Calculated properties

Compound	System	Theory	Remark	Total electron-impact ionization cross section at 70 eV [Å²]	Total electron-impact ionization cross section at 100 eV [Å²]	Total electron-impact ionization cross section at 200 eV [Å²]	Total electron-impact ionization cross section at 500 eV [Å²]	Total electron-impact ionization cross section at 1000 eV [Å²]
gaseous SiH2(NH2)2	name: diaminosilane	binary-encounter-Bethe (BEB) theory on G0W0 levels//ωB97X-D3(BJ)	not checked against measurements	9.61	9.28	7.27	4.22	2.54
gaseous In(CH2Ph)Cl2	name: (benzyl)dichloroindium	binary-encounter-Bethe (BEB) theory on G0W0 levels//ωB97X-D3(BJ)	not checked against measurements	27.4	26.5	21.0	12.3	7.51
gaseous MgEt(NH2)	name: amido(ethyl)magnesium	binary-encounter-Bethe (BEB) theory on G0W0 levels//ωB97X-D3(BJ)	not checked against measurements	12.6	11.9	9.15	5.23	3.13
gaseous VBr2	name: vanadium dibromide	binary-encounter-Bethe (BEB) theory on G0W0 levels//ωB97X-D3(BJ)	not checked against measurements	12.2	11.6	8.97	5.21	3.15
gaseous Bi(SiH3)	name: (silyl)bismuth	binary-encounter-Bethe (BEB) theory on G0W0 levels//ωB97X-D3(BJ)	not checked against measurements	10.1	9.08	6.41	3.44	2.01
gaseous Ti(MeCp)Cl3	name: trichloro(methylcyclopentadienyl)titanium	binary-encounter-Bethe (BEB) theory on G0W0 levels//ωB97X-D3(BJ)	not checked against measurements	28.1	27.2	21.3	12.4	7.47
gaseous GeMeF2	name: difluoro(methyl)germanium	binary-encounter-Bethe (BEB) theory on G0W0 levels//ωB97X-D3(BJ)	not checked against measurements	8.07	8.21	6.96	4.32	2.68
gaseous WCl4(NH2)	name: amidotetrachlorotungsten	binary-encounter-Bethe (BEB) theory on G0W0 levels//ωB97X-D3(BJ)	not checked against measurements	21.6	20.7	16.1	9.27	5.57